Computed values

amorphous TiO2 surface with an OH density of 4.1 nm⁻², reaction [C4H9S]* + Hf(NMe2)4 → NMe2* + [C4H9S]Hf(NMe2)3 (Hf(NMe2)4 = tetrakis(dimethylamido)hafnium) at a full inhibitor layer of butanethiol (bound by BuSH + OH* → C4H9S* + H2O; 2.7 per nm²), in-plane cell area 1.46 nm², pressure of the gas 10 Pa | transition-state theory on rev-vdW-DF2//r2SCAN+rVV10 (remark: not checked against measurements; no saddle was found; one patch of a glass that a learned potential made; the products lie above the transition state; with estimated vibrations) | log10 of the reactive sticking coefficient at 250 °C -2.1